Simulation summary

Compound & Symmetry & Case & Theory & Remark & Optical absorption edge taken at α = 1 μm⁻¹ [eV] \\
\hline
monoclinic ClSSb & P2$_{1}$/m, no. 11 & - & an independent-particle absorption spectrum (r²SCAN+D4, shifted to HSE06's gap) & by direct transitions alone, 0.23 eV above the indirect gap & 2.49 \\
GaSbO4 & P21/c & - & r²SCAN+rVV10 with independent particles and HSE06's gap, where absorption reaches 1 per μm & 0.68 eV above the gap & 3.84 \\
rhombohedral Sb$_{2}$Te$_{3}$ & R$\bar{3}$m, no. 166 & - & r²SCAN+D4 with independent particles and r²SCAN+D4's gap, where absorption reaches 1 per μm & - & 0.52 \\
hexagonal Mo$_{3}$S$_{4}$Se$_{2}$ & P$\bar{6}$2m, no. 189 & - & r²SCAN+rVV10 with independent particles and HSE06's gap, where absorption reaches 1 per μm & 0.34 eV above the gap & 2.13 \\
rhombohedral Al$_{2}$MgSe$_{4}$ & R$\bar{3}$m, no. 166 & - & r²SCAN+rVV10 with independent particles and HSE06's gap, where absorption reaches 1 per μm & 1.08 eV above the gap & 3.17 \\
triclinic Ga$_{3}$InSe$_{6}$ & P1, no. 1 & gap: HSE06, wavelength: 1550, thickness: 500 & r²SCAN with independent particles and HSE06's gap, where absorption reaches 1 per μm & - & 2.07 \\
trigonal Cl$_{2}$I$_{6}$Mg$_{3}$Sn & P$\bar{3}$m1, no. 164 & - & r²SCAN+rVV10 with independent particles and G0W0's gap, where absorption reaches 1 per μm & by direct transitions alone, 0.23 eV above the indirect gap & 4.07 \\
InHSe2 & Cmc21 & - & r²SCAN with independent particles and vdW-DF-cx's gap, where absorption reaches 1 per μm & - & 1.74 \\
tetragonal AsKSr & P4/nmm, no. 129 & - & r²SCAN+rVV10 with independent particles and r²SCAN+rVV10's gap, where absorption reaches 1 per μm & by direct transitions alone, 0.49 eV above the indirect gap & 1.82 \\
orthorhombic As$_{2}$Rb$_{2}$Ti & Ibam, no. 72 & gap: HSE06, wavelength: 589, thickness: 500 & r²SCAN+rVV10 with independent particles and HSE06's gap, where absorption reaches 1 per μm & - & 0.99 \\
tetragonal InRbS$_{6}$Si$_{2}$ & I4/mcm, no. 140 & gap: HSE06, wavelength: 589, thickness: 500 & r²SCAN+rVV10 with independent particles and HSE06's gap, where absorption reaches 1 per μm & 0.50 eV above the gap & 4.53 \\
tetragonal Br$_{2}$Cl$_{2}$Te & I$\bar{4}$2m, no. 121 & - & r²SCAN+rVV10 with independent particles and HSE06's gap, where absorption reaches 1 per μm & - & 3.62 \\
monoclinic HgNbO$_{3}$ & P2$_{1}$/c, no. 14 & - & r²SCAN with independent particles and HSE06's gap, where absorption reaches 1 per μm & by direct transitions alone, 0.69 eV above the indirect gap & 3.26 \\
tetragonal LaN$_{2}$NbS & P4mm, no. 99 & gap: HSE06, wavelength: 589, thickness: 500 & PBE with independent particles and HSE06's gap, where absorption reaches 1 per μm & - & 1.65 \\
rhombohedral Cd$_{2}$P$_{2}$Se$_{6}$ & R$\bar{3}$, no. 148 & - & r²SCAN+rVV10 with independent particles and r²SCAN+rVV10's gap, where absorption reaches 1 per μm & by direct transitions alone, 0.66 eV above the indirect gap & 2.30 \\
tetragonal LaNaS$_{4}$Sn$_{2}$ & I$\bar{4}$m2, no. 119 & gap: own, wavelength: 589, thickness: 500 & r²SCAN with independent particles and r²SCAN+rVV10's gap, where absorption reaches 1 per μm & by direct transitions alone, 0.15 eV above the indirect gap & 0.54 \\